crystal, system, functional, remark, Arrhenius activation energy of desorption of the gaseous product (250 °C) [eV], log10 of the prefactor of desorption of the gaseous product in s⁻¹ (250 °C), log10 of the rate constant of desorption of the gaseous product in s⁻¹ (250 °C)
amorphous SiO2 surface with an OH density of 4.1 nm⁻², "reaction [C4H9O3P]H* + Hf(MeCp)2Me(OMe) → [C4H9O3P]Hf(MeCp)2(OMe)* + CH4 (Hf(MeCp)2Me(OMe) = methoxo(methyl)bis(methylcyclopentadienyl)hafnium) at a full inhibitor layer of butylphosphonic acid (bound by BuPO3H2 + OH* → PC4H10O3* + H2O; 3.4 per nm²), 1.45 nm² supercell, gas pressure 10 Pa", transition-state theory on r2SCAN+rVV10, not checked against measurements; a spectator ligand has slipped on or left its metal; one patch of a glass that a learned potential made; the separated products may be too high; the slab has a lower form; with estimated vibrations, 0.81, 14.6, 6.8